DFT results

Compound	Case	Theory	Remark	Result
bare Al(111)	C atom (bonded to 3 H and N; one of 8 alike) of intact adsorbed Ti(NMe2)4, coverage 0.91 per nm²	PBEsol ΔSCF on r2SCAN+rVV10 geometries	its lab check passed, but had no case like this; partly dissociated, with a bond stretched by over 18%	core-level C 1s binding energy (from the Fermi level, calibrated to one measured line) 285.73 eV
amorphous Ga-Zn-O with Ga:Zn = 1:5	H atom (of a hydroxyl; nearest O at 0.968 and 3.02 Å; its O has Zn at 2.02 Å (which has 4 O), Zn at 2.10 Å (4 O), Zn at 2.10 Å (4 O)) at an O vacancy holding two H (charge +2; as one H on metal and a hydroxyl; the missing O was bonded to 1 Ga and 3 Zn; nearest metals Ga at 1.8 Å, Zn at 1.9 Å, Zn at 2.5 Å, Ga at 3.2 Å and Zn at 3.2 Å)	r2SCAN	such values missed their lab check, which had only other elements; a learned potential made the glass	quadrupole coupling C_Q of ²H 0.301 MHz; field-gradient asymmetry η 0.02